Computed values

We ran r2SCAN on r2SCAN+rVV10 geometries on an Al atom (bonded to 3 Cl, and to 2 N of the surface) of intact adsorbed AlCl3 on β-Si3N4(10-10) surface with 4.5 NH2 and 4.5 NH groups per nm² (areal coverage of 0.76 per square nanometer) and found that its ground-state Bader charge of Al is 2.42 e, its Bader charge of Al with the core hole (hole charge included) is 2.60 e and its number of electrons gained by the adsorbate on core-hole formation from Bader analysis, which overestimates the charge transfer is 0.30.

We ran r2SCAN on aluminum diffusing by the vacancy mechanism in Au (gold) in Fm-3m, cubic (substitutional on the Au site, paired with V_Au) and found that its Bader atomic charge of aluminum in the transition-state configuration is 1.98 e, its μ(Al) at the transition state is 0 μB, its relaxation volume at the saddle point is -6.2 Å^3 and its shortest Al–Au separation in the transition-state geometry is 2.50 angstrom.

We ran r2SCAN on the Ca_Al–Zr_Al pair in wurtzite aluminum nitride in P63mc, hexagonal (charge state 0) and found that its Bader charge of one Al atom 4.0 Å from the defect center is 2.39 e, its Bader charge of one Al atom 4.2 Å from the defect center is 2.40 e, its Bader charge of one N atom 4.2 Å from the defect center is -2.39 e, its mean Bader charge on 2 Al atoms at 4.5 Å from the defect centre is 2.40 e, its mean Bader charge on 2 Al atoms at 4.6 Å from the defect centre is 2.40 e and its Bader charge of one Al atom 6.2 Å from the defect center is 2.39 e.

We ran r2SCAN on interstitial Co in α-Al2O3 in R-3c (charge -1, atom: Al with 4 O at 1.77 to 2.02 Å and 1 Co at 2.07 Å, 2.1 Å from the defect) and found that its ground-state Bader charge of Al is 2.38 e and its Al Bader charge variation ΔQ with respect to the perfect lattice is -0.13 e.

When an Al atom (bonded to C, and to 3 Cu of the surface) of intact adsorbed AlMe on pristine Cu(111) (areal coverage of 1.14 per square nanometer) is calculated with r2SCAN on r2SCAN+rVV10 geometries, the ground-state Bader charge of Al is 1.75 e, the Bader charge of Al with the core hole (hole charge included) is 0.73 e and the number of electrons gained by the adsorbate on core-hole formation from Bader analysis, which overestimates the charge transfer is 1.84.

When TaAl3 in I4/mmm (D022 structure) is calculated with r2SCAN, the Bader charge of Al at the site neighbouring 8 Al and 4 Ta is 0.45 e.

We ran r2SCAN on the Al_Hf–F_O pair in HfZrO4 (HZO) in Pc, monoclinic (polar orthorhombic phase, Hf and Zr in alternate (001) planes, charge -2, on the O site with 2 Hf at 2.04 to 2.13 Å and 1 Zr at 2.17 Å, atom: Al with 5 O at 1.89 to 2.00 Å and 1 F at 1.92 Å, part of the defect) and found that its ground-state Bader charge of Al is 2.53 e.

When an Al atom (bonded to 1 O at 1.93 Å and 7 Ti at 2.74 to 3.10 Å; 3.1 Å from the defect's centre; in the electrode's outer plane) at a Ti vacancy (in the electrode's outer plane) in a stack of metal-insulator-metal stack (amorphous HfO2, Ti3AlC(001) electrodes) is calculated with r2SCAN (remark: one small model of the interface; the stack's own moments are left out), the ground-state Bader charge of Al is -0.29 e.

When an Al atom (bonded to O and 2 C, and to As of the surface) of intact adsorbed AlMe2(OiPr) on clean GaAs(110) (areal coverage of 0.74 per square nanometer) is calculated with r2SCAN on r2SCAN+rVV10 geometries, the ground-state Bader charge of Al is 2.29 e, the Bader charge of Al with the core hole (hole charge included) is 2.17 e and the number of electrons gained by the adsorbate on core-hole formation from Bader analysis, which overestimates the charge transfer is 0.55.